Calculated properties

Crystal & Case & Method & Remark & tr(ε$_∞$)/3 \\
\hline
polar orthorhombic (Pca21) ZrO2 with Sr on 9.38% of the cation sites and compensating vacancies on 4.69% of the O sites & stress-free, one quasi-random Zr29Sr3O61 cell & PBEsol & not checked against measurements & 5.25 \\
Ca-doped, O-deficient tetragonal Hf$_{0.5}$Zr$_{0.5}$O$_2$ (P42/nmc) with Ca on 6.25% of cation sites and compensating vacancies on 3.12% of O sites & ε$_{xx}$ = ε$_{yy}$ = 0% referred to the polar phase's (111) plane, this phase's own lowest-energy orientation, one SQS realization, Hf$_{15}$Zr$_{15}$Ca$_2$O$_{62}$ & LDA & not checked against measurements; the tetragonal cell is distorted, and is tetragonal only on average & 5.22 \\
Lu-doped, O-deficient tetragonal Hf$_{0.5}$Zr$_{0.5}$O$_2$ (P42/nmc) with Lu on 6.25% of cation sites and compensating vacancies on 1.56% of O sites & ε$_{xx}$ = ε$_{yy}$ = 0% referred to the polar phase's (111) plane, this phase's own lowest-energy orientation, one SQS realization, Hf$_{15}$Zr$_{15}$Lu$_2$O$_{63}$ & r²SCAN & not checked against measurements & 4.84 \\
Mg-substituted m-phase ZrO$_2$ (P21/c) with a Mg cation fraction of 6.25% and a compensating O-vacancy fraction of 3.12% & no applied stress, one SQS realization with cell contents Zr$_{30}$Mg$_2$O$_{62}$ & r2SCAN+rVV10 & not checked against measurements & 4.72 \\
Sm-substituted m-phase HfO$_2$ (P21/c) with a Sm cation fraction of 12.5% and a compensating O-vacancy fraction of 3.12% & no applied stress, one SQS realization with cell contents Hf$_{28}$Sm$_4$O$_{62}$ & r2SCAN+rVV10 & not checked against measurements & 4.50 \\
tetragonal (P42/nmc) phase of ZrO$_2$ with cation-site La on 3.12% of cation sites and anion-site F on 1.56% of anion sites & no applied stress, one SQS realization with cell contents Zr$_{31}$LaO$_{63}$F & HSE06 & not checked against measurements & 4.69 \\
t-HfO$_2$ (space group P42/nmc) with 6.25% Si placed in adjacent cation planes in turn, the planes perpendicular to c of the polar phase & Hf$_{30}$Si$_2$O$_{64}$ cell at its equilibrium lattice parameters & r2SCAN+rVV10 & not checked against measurements; the tetragonal cell is distorted, and is tetragonal only on average; the cell is held, and may deform if free & 4.64 \\
Ti-doped tetragonal ZrO$_2$ (P42/nmc) with 6.25% of the cation sites substituted & ε$_{xx}$ = ε$_{yy}$ = -2% referred to the polar phase's (001) plane, this phase's own lowest-energy orientation, one SQS realization, Zr$_{30}$Ti$_2$O$_{64}$ & LDA & not checked against measurements & 5.66 \\
3.12 cat.% Ca-doped tetragonal Hf$_{0.5}$Zr$_{0.5}$O$_2$ (P42/nmc) with 1.56% compensating plus 3.12% uncompensated vacancies on the O sites & no applied stress, one SQS realization with cell contents Zr$_{16}$Hf$_{15}$CaO$_{61}$ & HSE06 & not checked against measurements; the tetragonal cell is distorted, and is tetragonal only on average & 4.86 \\
tetragonal (P42/nmc) HfO2 with Gd on 6.25% of the cation sites and Ta on 6.25% of the cation sites & stress-free, one quasi-random Hf28Gd2Ta2O64 cell & LDA & not checked against measurements; the tetragonal cell is distorted, and is tetragonal only on average & 5.24 \\
La-doped, O-deficient tetragonal ZrO$_2$ (P42/nmc) with La on 6.25% of cation sites and compensating vacancies on 1.56% of O sites & ε$_{xx}$ = ε$_{yy}$ = -2% referred to the polar phase's (111) plane, this phase's own lowest-energy orientation, one SQS realization, Zr$_{30}$La$_2$O$_{63}$ & LDA & not checked against measurements & 5.53 \\
Nd-doped, O-deficient tetragonal HfO$_2$ (P42/nmc) with Nd on 12.5% of cation sites and compensating vacancies on 3.12% of O sites & no applied stress, one SQS realization with cell contents Hf$_{28}$Nd$_4$O$_{62}$ & LDA & not checked against measurements; the cell is held, and may deform if free & 5.12 \\
polar Pca2₁ ZrO$_2$ containing Mn on 6.25% of cation sites together with compensating O-site vacancies on 3.12% of O sites & no applied stress, one SQS realization with cell contents Zr$_{30}$Mn$_2$O$_{62}$ & PBEsol & not checked against measurements & 5.53 \\
tetragonal (P42/nmc) Hf0.5Zr0.5O2 with Ti on 6.25% of the cation sites & stress-free, one quasi-random Hf15Zr15Ti2O64 cell & HSE06 & not checked against measurements; the tetragonal cell is distorted, and is tetragonal only on average; the cell is held, and may deform if free & 4.62 \\
Pb-doped, O-deficient tetragonal ZrO$_2$ (P42/nmc) with Pb on 3.12% of cation sites and compensating vacancies on 1.56% of O sites & no applied stress, one SQS realization with cell contents Zr$_{31}$PbO$_{63}$ & r2SCAN+rVV10 & not checked against measurements & 5.16 \\
non-centrosymmetric orthorhombic ZrO$_2$ (Pca2_1) with a cation-site La fraction of 12.5%, a compensating O-site vacancy fraction of 3.12% and the dopants filling neighbouring cation sheets one at a time perpendicular to the a direction & Zr$_{28}$La$_4$O$_{62}$ cell at its equilibrium lattice parameters & r2SCAN+rVV10 & not checked against measurements; a more distorted form of the stress-free polar phase is lower & 4.96 \\